When Hf2AlN (space group R-3m) is calculated with LDA (remark: doubtful: it includes the strain energy of another functional's geometry), the formation energy is -1.36 eV per atom.
When Al2La6NO (space group Fm-3m, cubic) (ε_biax = -1% in the (110) plane) is calculated with r²SCAN, the density is 5.949 g/cm³, the mean distance to the nearest neighbour is 2.711 Å, the shortest distance from O to its first shell of neighbours is 2.523 Å, the longest distance from O to its first shell of neighbours is 2.548 Å and the strain normal to the (110) plane is 0.669 %.
We ran rSCAN on α-Ga2O3 (space group R-3c) and found that its hole mass (harmonic mean over directions) is 1.373 m_e.
When NbMo2C2 (space group R-3m) is calculated with SevenNet-l3i5 (machine-learned potential), the bulk modulus is 274 GPa.
When ZnHgCsSe2 (space group Cmme, orthorhombic) is calculated with r²SCAN, the density is 5.646 g/cm³, the mean distance to the nearest neighbour is 2.801 Å, the lattice constant a is 6.013 Å, the lattice constant b is 14.37 Å, the lattice constant c is 7.582 Å and the mean distance from the Hg site to its 2 nearest neighbours is 2.844 Å.
When Al4Cu2Fe (space group R-3m, rhombohedral) (R-3m ordered phase, 50% dissimilar pairs) is calculated with GGA-PBEsol, the formation energy is -0.23 eV per atom.
We ran r²SCAN on alpha-MnMoO4-type VCrO4 (at p = 3 GPa) and found that its largest spin moment on one atom is 2.764 μB. Experimentally, VCrO4 (Cmcm) at ambient pressure has an ordered moment of 2.1 μB (for Cr, 4.2 K).
When Al6N2P3As (space group P3m1, trigonal) is calculated with MS2, the calculated band gap is 0.00 eV.
We ran PET-OMat-S (machine-learned potential) on Ni3CoFe (space group Imm2, orthorhombic) and found that its lowest optical phonon at the zone centre (negative if imaginary) is 116.6 cm⁻¹.
We ran GGA-PBEsol on Al4MnPd5 (space group P4/mmm) (remark: not the ground state) and found that its elastic constant C33 is 189.6 GPa, its elastic constant C44 is 90.20 GPa, its largest spin moment on one atom is 3.934 μB, its Poisson's ratio (Hill average) is 0.368, its longitudinal speed of sound in a polycrystal is 5.320 km/s and its transverse speed of sound in a polycrystal is 2.427 km/s.
We ran HSE06 on Al5BNP3As2 (space group Pm, monoclinic) and found that its lattice constant a is 6.441 Å, its lattice constant b is 3.662 Å, its lattice constant c is 8.953 Å, its density is 3.164 g/cm³, its mean distance to the nearest neighbour is 2.120 Å and its β of the conventional cell is 90.19 °.
When UCaBa2O6 (space group Fm-3m, cubic) is calculated with GGA-PBEsol, the bulk modulus is 106 GPa.
When FeLa3Mg (space group Pm-3m, cubic) is calculated with HSE06, the volume is 30.8 Å³ per atom.
When LiZrPdAl (space group F-43m) is calculated with r²SCAN, the volume is 15.9 Å³ per atom.
When Cu2Se3 (space group Cmcm, orthorhombic) (biaxially strained by +2.4% in the (010) plane, cell otherwise fixed) is calculated with mBEEF, the density of states within about 0.2 eV of the Fermi level is 0.506 states/eV per atom.
We ran HSE06 on Sn4CuPd2 (space group R-3m, rhombohedral) (biaxially strained by +3% in the (11-20) plane, cell otherwise fixed) and found that its calculated band gap is 0.00 eV.